{"compound": "m-phase ZrO2(001) on an amorphous SiO2 layer", "system": "model's 4 Zr atoms bonded to six O in the monoclinic ZrO2 in a stack", "method": "PBEsol on HSE06 geometries", "remark": "atoms' shifts narrowly missed their lab check; one small model of the interface", "mean initial-state Zr 3d binding-energy shift (relative to the mean line inside the monoclinic ZrO2) [eV]": -0.25, "lowest initial-state Zr 3d binding-energy shift (relative to the mean line inside the monoclinic ZrO2) [eV]": -0.46, "highest initial-state Zr 3d binding-energy shift (relative to the mean line inside the monoclinic ZrO2) [eV]": 0.17}
{"compound": "orthorhombic-phase (100) Hf0.5Zr0.5O2 on top of a-SiO2", "system": "model's 24 Zr atoms bonded to seven O in the orthorhombic Hf0.5Zr0.5O2 in a stack", "method": "PBEsol on HSE06 geometries", "remark": "atoms' shifts narrowly missed their lab check; one small model of the interface; the alloy is an ordered stand-in", "mean initial-state Zr 3d binding-energy shift (relative to the mean line inside the orthorhombic Hf0.5Zr0.5O2) [eV]": -0.06, "lowest initial-state Zr 3d binding-energy shift (relative to the mean line inside the orthorhombic Hf0.5Zr0.5O2) [eV]": -0.74, "highest initial-state Zr 3d binding-energy shift (relative to the mean line inside the orthorhombic Hf0.5Zr0.5O2) [eV]": 0.17}